Computed values

## Cs2Tl2I3Cl3 [R3m]
PBEsol results
unit-cell edge length a: 8.296 Å
unit-cell edge length c: 20.08 Å
ρ: 4.835 g/cm3
mean NN distance: 2.988 Å
minimum first-shell distance around I: 2.930 Å
longest I–neighbour distance in the first coordination sphere: 3.300 Å